crystal & case & functional & remark & min. d(S–Co), adsorbate S to surface Co [angstrom] & largest change in S-H bond length on adsorption [angstrom] & largest change in S-C bond length on adsorption [angstrom] & largest change in C-H bond length on adsorption [angstrom] \\
\hline
MeSH adsorbed on bare Co(0001) & not dissociated, surface concentration 1.19E14 cm-2 & r2SCAN+rVV10 & at best metastable, as a reacted form is lower in r2SCAN+rVV10 & 2.20 & 0.015 & 0.011 & 0.003 \\